DFT results

Within HSE06-D3(BJ)//r2SCAN+rVV10, the reaction O-WF5* + HCOOH → O-WF4(O2CH)* + HF (co-reactant's ligand exchange; following O-H* + WF6 → O-WF5* + HF; the grafted W is bonded to one O of the surface) on low-cristobalite SiO2(101) carrying 4.9 single (Q³) SiOH groups per 100 Å² (1.63 nm² surface cell) (remark: r2SCAN+rVV10 missed its lab check on barriers; a higher saddle may lie on the way) is found to have a barrier height ΔE‡ referenced to the adsorbed reactant state of 1.13 eV, an energy of the transition state with respect to the infinitely separated reactants of 0.30 eV, an E(TS) − E(adsorbed products) of 0.52 eV and an overall ΔE‡ including the desorption step (greatest rise from any state to any that follows it) of 1.15 eV.
Within rev-vdW-DF2//r2SCAN+rVV10, the reaction Si3H8(g) → Si3H7* + H* (dissociative adsorption) at neighbouring atoms of two dimers in one row (bare Si and bare Si) on otherwise hydrogen-terminated Si(001) 2x1 surface (surface cell area 2.36 nm²) (remark: r2SCAN+rVV10 missed its lab check on barriers) is found to have a forward reaction barrier from the adsorbed state of 0.11 eV, a TS energy vs. separated reactants of -0.66 eV, an activation energy of the reverse reaction of 2.01 eV and an overall kinetic barrier (largest cumulative energy climb between any state and a later one) of 0.11 eV.
The etch step (*Ge)2GeCl2 + HCl(g) → (*Ge)GeCl3 + *GeH (HCl breaking the Ge-Ge back bond; once the site has reacted with 1 HCl) on H-Ge(111) surface with each top Ge atom singly terminated (1.25 nm² supercell) was studied in r2SCAN+rVV10 (remark: this method missed its lab check on barriers), where its ΔE‡ relative to the adsorbed reactants equals 1.75 eV, its ETS (relative to separated reactants) equals 1.49 eV and its reverse barrier height equals 1.50 eV.